Calculations on the (110) facet of SrCaPCl (space group P4/mmm) (9.1 Å thick film) with PBE yield a calculated band gap of 0.88 eV.